Calculated properties

When Sc2FePt (space group Fm-3m, cubic) is calculated with DFT (r2SCAN), the density of states N(E) averaged over approximately EF ± 0.4 eV is 0.413 states/eV per atom.
When the YPt2Al (11-20) surface (space group R-3m, rhombohedral) (8.7 Å film) is calculated with DFT (r2SCAN), the calculated band gap is 0.0 eV.
We ran SCAN+rVV10 on Ag4Sn2Se5 (space group R-3m, rhombohedral) (remark: doubtful: it includes the strain energy of another functional's geometry) and found that its formation energy per atom is -0.1 eV per atom.
When In2STe2 (space group Cm, monoclinic) is calculated with hybrid DFT (HSE06), the calculated widest band gap in the vicinity of the Fermi level is 1.916 eV and the calculated highest occupied to lowest unoccupied eigenvalue gap is 1.916 eV.
We ran DFT (r2SCAN) on V4Co5RhPt2 (space group Cm, monoclinic) and found that its formation energy per atom is -0.2 eV per atom.
When NaAg3Al2B2S8 (space group C2, monoclinic) is calculated with MACE-MPA-0 (machine-learned potential), the formation energy per atom is -0.6 eV per atom.
We ran PET-OMat-S (machine-learned potential) on Co substituting for Si in Pd3Ni3GeSi2 (space group P31m) (1 in 6) and found that its substitution energy E_sub is 2.5 eV.
When the BaNi3P2 (100) surface (space group C2/m, monoclinic) (13.2 Å film) is calculated with MS-B86bl, the density of states N(E) averaged over approximately EF ± 0.2 eV is 0.696 states/eV per atom.
We ran N12 on Ti3Bi (space group C2/c, monoclinic) and found that its density of states N(E) averaged over approximately EF ± 0.4 eV is 1.152 states/eV per atom.
When W4Te3Se9 (space group P1, triclinic) is calculated with rVV10, the formation energy per atom is -0.1 eV per atom.
We ran r2SCAN-L on Ba3Zn2P4 (space group C2/m, monoclinic) (remark: doubtful: it includes the strain energy of another functional's geometry) and found that its formation energy per atom is -1.0 eV per atom.
We ran DFT (PBEsol) on V_{Rh}^0 in ScRhGaAl4 (space group P4/mmm, tetragonal) (28-atom cell) and found that its density of states N(E) averaged over approximately EF ± 0.4 eV is 0.334 states/eV per atom.
When a film with its surfaces parallel to the (001) planes of Ta2W (about 10 Å thick, with V for the outermost Ta) is calculated with DFT (LDA), the density of states N(E) averaged over approximately EF ± 0.2 eV is 1.455 states/eV per atom, the degree of spin polarisation around EF is 31.30 % and the largest local magnetic moment (spin contribution) is 0.489 Bohr magnetons.
When W_{Mo}^0 (site 2 of 2) in WMo3Se8 (space group Imm2, orthorhombic) (24-atom cell) is calculated with hybrid DFT (HSE06), the calculated widest band gap in the vicinity of the Fermi level is 1.429 eV and the calculated highest occupied to lowest unoccupied eigenvalue gap is 1.429 eV.
We ran SevenNet-l3i5 (machine-learned potential) on LuBiO4 (space group C2/c, monoclinic) and found that its mean atomic volume is 13 Å^3/atom.
When Mn_{Cu} in Cu3Sn (space group P6_3/mmc, hexagonal) (1 in 18) is calculated with HISS, the density of states N(E) averaged over approximately EF ± 0.4 eV is 0.217 states/eV per atom, the degree of spin polarisation around EF is 2.11 %, the total spin moment ms of the cell is 4.286 Bohr magnetons and the largest local magnetic moment (spin contribution) is 4.424 Bohr magnetons.
When the Na4LiI5 (100) surface (space group Immm, orthorhombic) (6.7 Å film) is calculated with HSE12, the electron affinity (EA) is 2.1 eV.
We ran DFT (r2SCAN) on K2Cd2STe2 (space group C2/m, monoclinic) and found that its formation energy per atom is -1.0 eV per atom.
We ran r2SCAN+D4 on the AgCuAl3 (110) surface (space group I4mm, tetragonal) (7.9 Å film) and found that its surface formation energy is 1.4 J/m2.
When a sheet of Cr2PdTe6 is calculated with DFT (r2SCAN), the unit cell dimension a is 6.459 Å and the thickness between the outermost atoms is 3.286 Å.
When As_{Se} in Ag2CdSiS2Se2 (space group C2, monoclinic) (1 in 8) is calculated with DFT (PBEsol), the calculated widest band gap in the vicinity of the Fermi level is 0.337 eV and the calculated highest occupied to lowest unoccupied eigenvalue gap is 0.000 eV.
We ran HSE12s on the (111) surface of Sc2Ir6B (space group Fm-3m) (18.4 Å film) and found that its electron work function is 5.2 eV.
We ran HISS on the La3Sb (111) surface (space group Pm-3m, cubic) (8.5 Å film) and found that its density of states N(E) averaged over approximately EF ± 0.2 eV is 1.123 states/eV per atom.
When In_{Sn} (site 2 of 4) in VSn4S3Se7 (space group P3m1, trigonal) (1 in 12) is calculated with PET-OMat-S (machine-learned potential) (remark: doubtful: it includes the strain energy of another functional's geometry), the substitution energy E_sub is 0.4 eV.